Calculated properties

We ran r2SCAN meta-GGA on cubic GeMg$_{6}$O$_{8}$ [Fm$\bar{3}$m, No. 225] and found that its formation energy per atom is -2.77 eV per atom. We ran r2SCAN+rVV10 on orthorhombic LiO$_{3}$TlZn [C222$_{1}$, No. 20] and found that its formation energy per atom is -1.40 eV per atom. We ran r2SCAN meta-GGA on orthorhombic Nb$_{2}$Si [Pnma, No. 62] and found that its formation energy per atom is -0.65 eV per atom. We ran r2SCAN+U on Zn4FeAlO7 [P2/m] and found that its formation energy per atom is -1.88 eV per atom. When orthorhombic AsCs$_{5}$S$_{4}$ [Cmc2$_{1}$, No. 36] is calculated with HSE06+D3, the formation energy per atom is -1.09 eV per atom. When monoclinic HfLu$_{2}$S$_{6}$Sn [C2/m, No. 12] is calculated with r2SCAN+rVV10, the formation energy per atom is -1.78 eV per atom. When orthorhombic B$_{4}$CsS$_{18}$Sc$_{12}$Zr$_{8}$ [Pmm2, No. 25] is calculated with r2SCAN+rVV10, the formation energy per atom is -1.86 eV per atom. We ran r2SCAN meta-GGA on tetragonal Ag$_{5}$NiTi$_{4}$ [P4/mmm, No. 123] and found that its formation energy per atom is -0.10 eV per atom. We ran r2SCAN meta-GGA on FeTa2O6 [P42/mnm] and found that its formation energy per atom is -2.74 eV per atom. We ran r2SCAN meta-GGA on hexagonal CN$_{4}$Ta$_{5}$ [P$\bar{6}$m2, No. 187] and found that its formation energy per atom is -1.14 eV per atom. We ran r2SCAN meta-GGA on pure-silica chabazite (SiO2) [R-3m] and found that its formation energy per atom is -3.00 eV per atom. In experiments on SiO2 (amorphous, vitreous), the formation enthalpy is -903.49 kJ/mol (298 K). When cubic AuCs [Pm$\bar{3}$m, No. 221] is calculated with r2SCAN+rVV10, the formation energy per atom is -0.32 eV per atom.